Computed values

At the r2SCAN level, the cesium tin bismuth arsenide Cs4Sn2Bi3As in Cm shows a net magnetic moment of 0.00 μB/atom.
At the r2SCAN level, Tl5Te2Br in I4/mcm shows a net magnetic moment of 0.00 μB/atom.